compound	symmetry	case	functional	remark	bulk elastic modulus [GPa]
WAg7	No. 139	-	PET-OMat-S (machine-learned potential)	-	104
BaLaFeSnO6	No. 7	-	HSE06	not the ground state	163
Ti3Mo5	No. 123	-	PBEsol	-	203
In3AlGa2P3Sb3	No. 157	cell parameters taken from In3AlGa2As3Sb3	PET-MAD-S 1.6 (machine-learned potential)	-	45
C7H8N4Te	P21	-	r2SCAN+D3(BJ)	-	6
LaSiNbO6	No. 163	-	PBEsol	-	161
PuIn2	No. 227	-	LDA	-	72
PtAs	No. 194	-	r²SCAN	-	157
LaNa3S3	No. 148	-	PET-OMAD-S (machine-learned potential)	-	35
Zn2HgSe2Te	No. 8	-	PET-MAD-S 1.6 (machine-learned potential)	-	51
SnIr3O8	No. 71	-	MACE-MPA-0 (machine-learned potential)	-	219
Cu3BrI2	No. 44	-	PBEsol	-	50
Nb2HfTaC2N2	No. 12	-	SevenNet-0 (machine-learned potential)	-	288
MgSnCl6	No. 149	-	HSE06	-	33
FePdNi	No. 44	-	EAM (force field)	-	156
Cd4Zn4Se7Te	Pmm2	-	PET-OMat-S (machine-learned potential)	-	47
InSbS2	No. 10	-	PET-MAD-S 1.6 (machine-learned potential)	-	37
Ta4V3	No. 191	-	PBEsol	-	206
CdMn2O4	Imma	-	r²SCAN	-	139
LaRuSnSi	No. 11	-	PBEsol	-	110
Ba4AsTe2Br	I4/mmm	on the lattice of Ba4SbTe2Br	PBEsol	-	26
ordered FeSi0.5Ge0.5	No. 4	-	PET-OMat-S (machine-learned potential)	-	176
SrPtO3	No. 182	-	MACE-MPA-0 (machine-learned potential)	-	84
SrYZn2Ga2	No. 164	-	SevenNet-l3i5 (machine-learned potential)	-	49
CaVO2H	P4/mmm	-	SevenNet-l3i5 (machine-learned potential)	doubtful: it relaxed to a cell whose proportions differ from the given one's by over 8%	157
Sr2Bi2O7	No. 12	-	PET-OMat-S (machine-learned potential)	-	61
Cu8AgAu	No. 10	-	PBEsol	-	159
PdPb	Cmcm	-	AM05	-	91
Ti4CrMoCo2	No. 123	-	PET-OMat-S (machine-learned potential)	-	155
Sr3Bi2Te6	No. 166	-	MACE-MPA-0+D3(BJ) (machine-learned potential)	-	37
CaCd	No. 62	-	MACE-MPA-0 (machine-learned potential)	-	27
FePt6Ni	No. 123	-	MACE-MPA-0 (machine-learned potential)	-	243